Calculated properties

formula; symmetry; method; ΔH_f [eV per atom]
BiCl₆Cs₂Cu; #123; PET-MAD-S 1.6 (machine-learned potential); -1.5